An O atom (neighbours Ga at 1.85 Å (which has 4 O), Zn at 2.00 Å (4 O), In at 2.06 Å (4 O); 2.88 Å from the defect) at interstitial H (charge -1; as H on metal; nearest metals Zn at 1.7 Å, In at 1.9 Å, Ga at 3.1 Å, Ga at 3.4 Å and Zn at 3.4 Å) in low-density non-crystalline InGaZnO₄ (mass density 5.53 g/cm³) was studied in r2SCAN meta-GGA (remark: such values missed their lab check; a learned potential made the glass; usually not the lowest form at this charge), where its ¹⁷O quadrupole coupling C_Q (eQV_zz/h) equals 4.61 MHz and its quadrupolar asymmetry equals 0.44.